[vdW-DF-C09] SiSn (Pmma): cell volume per atom = 27.3 Å³/atom